Fe₄Ni₉O₁₅ (space group P3) by r2SCAN+U → E_f -1.34 eV atom⁻¹